Simulation summary

- Co7Ni5 (Pmm2), +3% uniaxial strain along [001]: rev-vdW-DF2 net moment 1.18 μB/atom
- CaMgCo4 (F-43m): PBEsol+SOC net moment 0.92 μB/atom